Simulation summary

A (100)-oriented surface of Ac1 Na1 Pb2 S4 (space group I4/mmm) (5.9-Å-thick slab) was studied in BEEF-vdW (remark: doubtful: it includes the strain energy of another functional's geometry), where its surface energy γ equals 0.31 J/m^2.

Within DFT-PBEsol, the (100) surface of In2BSb3 (space group I-4m2) (8.5 Å film) is found to have a surface energy γ of 0.40 J/m^2.

Within rVV10, a (110)-oriented surface of Hf2 Ru1 Ta1 (space group P4/mmm) (11.3-Å-thick slab) (remark: doubtful: it includes the strain energy of another functional's geometry) is found to have a surface energy γ of 2.23 J/m^2.

Within EAM (force field), a (110)-oriented surface of Ag4 Cu1 (space group P4/mmm) (8.0-Å-thick slab) is found to have a surface energy γ of 0.97 J/m^2.

Within r2SCAN+SOC, a (11-20)-oriented surface of N3 Y1 Zr2 (space group P-3m1) (9.8-Å-thick slab) is found to have a surface energy γ of 2.63 J/m^2.

A (010)-oriented surface of Ba1 F4 Mg1 (space group Cmc21) (21.9-Å-thick slab) was studied in DFT-PBEsol, where its surface energy γ equals 0.32 J/m^2.

Within DFT-r2SCAN, a (100)-oriented surface of C1 Hf2 N2 Nb2 (space group Imm2) (11.0-Å-thick slab) is found to have a surface energy γ of 1.74 J/m^2.

A (101)-oriented surface of Ba1 La4 (space group I4/mmm) (11.0-Å-thick slab) was studied in DFT-PBEsol, where its surface energy γ equals 0.75 J/m^2.

Within PET-OMat-S (machine-learned potential), the (100) surface of SrIr2As2 (space group I4/mmm) (4.0 Å film) is found to have a surface energy γ of 0.77 J/m^2.

The (001) surface of LaAlGe2 (space group Cmcm) (4.7 Å film) was studied in DFT-PBEsol, where its surface energy γ equals 0.65 J/m^2.

The (010) surface of Rb2HOCl (space group P21/m) (8.8 Å film) was studied in sX-LDA (remark: doubtful: it includes the strain energy of another functional's geometry), where its surface energy γ equals 0.31 J/m^2.

Within r2SCAN+SOC, a (010)-oriented surface of La1 N2 (space group C2/c) (6.1-Å-thick slab) (remark: doubtful: it includes the strain energy of another functional's geometry) is found to have a surface energy γ of 1.09 J/m^2.

Within DFT-r2SCAN, a (100)-oriented surface of Ag1 S1 Sb1 (space group Pnma) (18.5-Å-thick slab) is found to have a surface energy γ of 0.27 J/m^2.

Within DFT-PBEsol, the (100) surface of Ga2I3 (space group P21/c) (12.8 Å film) is found to have a surface energy γ of 0.09 J/m^2.

Within DFT-PBEsol, the (001) surface of Au2Ag8In (space group C2/m) (18.7 Å film) is found to have a surface energy γ of 1.27 J/m^2.

Within MACE-MPA-0 (machine-learned potential), a (001)-oriented surface of clinopyroxene CaFeGe2O6 (7.8-Å-thick slab) is found to have a surface energy γ of 0.82 J/m^2.

A (100)-oriented surface of F2 Fe2 O1 Se2 Sr2 (space group I4/mmm) (8.0-Å-thick slab) was studied in DFT-r2SCAN, where its surface energy γ equals 0.82 J/m^2.

Within HISS, a (001)-oriented surface of anticotunnite Mg2Si (16.0-Å-thick slab) (remark: doubtful: it includes the strain energy of another functional's geometry) is found to have a surface energy γ of 0.81 J/m^2.

Within DFT-PBEsol, a (100)-oriented surface of Fe4 Si2 Y1 (space group P42/mnm) (7.0-Å-thick slab) is found to have a surface energy γ of 2.44 J/m^2.

A (010)-oriented surface of Mo2 Ta3 W2 (space group P-1) (11.9-Å-thick slab) was studied in TM (remark: doubtful: it includes the strain energy of another functional's geometry), where its surface energy γ equals 3.69 J/m^2.

A (100)-oriented surface of Ag1 Cu1 La2 (space group Pmn21) (9.4-Å-thick slab) was studied in r2SCAN+SOC (remark: doubtful: it includes the strain energy of another functional's geometry), where its surface energy γ equals 0.95 J/m^2.

A (10-10)-oriented surface of Ba1 Sb1 Tl1 (space group P63mc) (12.6-Å-thick slab) was studied in DFT-HSE06 (remark: doubtful: it includes the strain energy of another functional's geometry), where its surface energy γ equals 0.64 J/m^2.

A (010)-oriented surface of Cu1 S3 Sr1 Y1 (space group P21/m) (5.8-Å-thick slab) was studied in DFT-PBEsol, where its surface energy γ equals 0.98 J/m^2.

A (010)-oriented surface of Br1 H1 K2 S1 (space group P21/m) (14.4-Å-thick slab) was studied in DFT-r2SCAN, where its surface energy γ equals 0.25 J/m^2.